| Crystal | Space group | Case | Method | Remark | Boron-11 hyperfine tensor eigenvalue closest to zero [MHz] | Intermediate-magnitude principal value of the ¹¹B hyperfine tensor [MHz] | Largest-magnitude principal value of the ¹¹B hyperfine tensor [MHz] | Core spin-polarisation contribution to the ¹¹B Fermi contact term [MHz] |
|---|---|---|---|---|---|---|---|---|
| wurtzite AlN | P6_3mc, hexagonal | Y-on-Al substitution paired with a B-on-Al substitution, charge +1, spin 1/2, about Cs symmetry, nucleus: B with 3 N at 1.46 to 1.53 Å, part of the defect, 2.82 Å from the atom with the most spin | HSE | in a test radical the isotropic part was over 25% off the all-electron value | 0.44 | 0.48 | 2.37 | 0.79 |
| cubic BN | - | C-on-N substitution paired with a C-on-N substitution, charge +1, spin 1/2, about C2v symmetry, nucleus: B with 4 N at 1.56 to 1.57 Å, 2.82 Å from the atom with the most spin | HSE | in a test radical the isotropic part was over 25% off the all-electron value | -2.58 | -3.25 | -4.17 | 0.53 |
| 3C-SiC | - | B-on-Si substitution paired with a B-on-C substitution, 3C polytype, charge -1, spin 1/2, about C3v symmetry, nucleus: B with 3 Si at 1.93 Å and 1 B at 2.06 Å, part of the defect and with the most spin | HSE | in a test radical the isotropic part was over 25% off the all-electron value | 28.4 | 28.4 | 104 | -30.6 |